Calculated properties

## low quartz (silicon dioxide), Cuᵢ-Sn(Si) complex, charge +2, spin 1/2, about C1 symmetry, nucleus: Si with 4 O at 1.57 to 1.68 Å, 2.75 Å from the atom with the most spin
HSE06 results
remark: the isotropic part lacks core polarization
²⁹Si A-tensor principal component of least magnitude: 2.27 MHz
²⁹Si principal hyperfine coupling constant (intermediate in magnitude): 3.47 MHz
largest-magnitude principal component of A(²⁹Si): 4.21 MHz

## single vanadium adatom on a bare AlN(101̄0) surface
HSE06+D3(BJ)//r²SCAN+rVV10 results
remark: the same calculation in r2SCAN+rVV10 missed its lab check on metal adatoms
adatom adsorption energy, E_ads = E(slab+atom) − E(slab) − E(atom): -3.082 eV

## cubic ordered In₀.₂₅Al₀.₇₅P [P4̄3m, no. 215], point defect Cuᵢ, ordered alloy, chemical potentials referenced to the elemental phases
r²SCAN with HSE06 band edges results
remark: a lower state may be missing; not checked against measurements
E_form (E_F at midgap): 1.01 eV
most stable charge state with the Fermi level at midgap: 1 e

## Ni(PF₃)₄(ads) on Ni₂Al₃(101̄1) with Al termination
rev-vdW-DF2 results
change in zero-point energy upon adsorption: 0.01 eV
q_Bader(ads): -0.17 e
ΔΦ upon adsorption (1 adsorbate per 1.93 nm²): -0.05 eV
top harmonic vibrational frequency of the adsorbed species: 887 cm⁻¹

## hydroxylated m-HfO₂(1̄11) with 2.3 terminal and 2.3 bridging OH groups per nm², band of the O-H stretch of OH bonded to Hf (one mode per cell) at the reacting site before the step O-H* + MoF6 → O-MoF5* + HF, cell covering 1.3 square nanometres
r²SCAN+rVV10 results
remark: other bonds also changed, which the equation doesn't show
mean bond length ⟨r⟩ of the stretching bonds: 0.961 Å
longitudinal Cartesian force constant between the bonded atoms: 49.7 eV/Å²

## the second transition state in the aqueous cleavage of the Si-C bond of SiH-CH2 at a corner of the cage Si4(CH2)6, whose other corners bear H (a cluster model of SiC) by HF, 3 further explicit waters, etchant at 1 mol/L, direct path with no adduct; at this point: Si-F forms and Si-C breaks
ωB97M-V/SMD//B3LYP-D4 results
Si-C Wiberg bond order (bond to the leaving group): 0.13
IAO charge on the central Si atom: 1.35 e
IAO partial charge of the leaving carbon atom: -0.85 e
Wiberg index for the partially formed Si-F bond: 0.08

## amorphous multicomponent oxide with In, Ga and Zn cations in a mole ratio of 1:4:1, Ga atom (bonded to 4 O; 2.69 Å from the defect) at an O vacancy holding one H (charge -1; as H on metal; the missing O was bonded to 2 Ga and 1 Zn; nearest metals Ga at 1.5 Å, Ga at 1.5 Å, Zn at 2.1 Å, Zn at 3.5 Å and Zn at 3.6 Å)
r2SCAN results
remark: such values missed their lab check; a learned potential made the glass; metals trap two of the electrons, and in HSE06 such forms are almost never as stable as charge +1
C_Q(⁷¹Ga): 21.6 MHz
quadrupolar asymmetry parameter η_Q: 0.56

## indium zinc oxide (amorphous, 1 In per 2 Zn), In atom (neighbours O at 2.07, 2.15, 2.17, 2.17 and 2.24 Å; nearest metal Zn at 2.85 Å; 4.38 Å from the defect) at an O vacancy with one H 2.0 Å away (charge 0; as H on metal; the missing O was bonded to 2 In and 2 Zn; the metals nearest to the vacant site are Zn at 1.9 Å, In at 2.0 Å, In at 2.2 Å, Zn at 3.0 Å and Zn at 3.3 Å)
HSE06 on r²SCAN geometries results
remark: a learned potential made the glass; it may ionize in a larger cell; this form is never the stable one in HSE06
site-projected s spin magnetisation (PAW sphere): 0.001 electrons
atomic p spin population (PAW sphere): 0.000 electrons
l = 2 spin population in the atom's PAW augmentation sphere: 0.000 electrons

## clean InN(0001) surface with indium adatoms in a (2×2) arrangement, neutral B atom on In's site, cell cross-section 1.30 nm² parallel to the surface
RPBE//r²SCAN+rVV10 results
remark: r2SCAN+rVV10 missed its lab check; its electronic state is in doubt
segregation energy from the fifth to the third atomic layer (negative if favorable): -0.40 eV

## Ru2Al3 [I4/mmm], B migration by the interstitial mechanism, at the highest saddle for diffusion within the (001) plane, B next to 2 Ru and 3 Al, host Al displaced off the lattice sites
r2SCAN results
lower vibrational energy ħω of B perpendicular to the migration path (host atoms fixed): 83 meV
higher vibrational energy ħω of B perpendicular to the migration path (host atoms fixed): 94 meV

## pristine (1̄11) facet of m-ZrO₂, O atom (in C12H10Co2O6; bonded to C; one of 4 alike) of reacted dicobalt hexacarbonyl tert-butylacetylene (rearranged), coverage 0.75 × 10¹⁴ cm⁻²
HSE06 ΔSCF on r²SCAN+rVV10 geometries results
remark: not checked against measurements; other products may be lower; less sure, as electrons probably drifted into a level that the hole pulls down
core-level O 1s binding-energy shift (relative to O bonded to C in gaseous CCTBA): -0.39 eV

## gaseous [GaH3]2, name: gallium trihydride dimer
binary-encounter-Bethe (BEB) theory on G0W0 levels//ωB97X-D3(BJ) results
remark: this method missed its lab check
maximum of the total ionization cross section σ_ion(E) for electron collisions: 8.67 Å²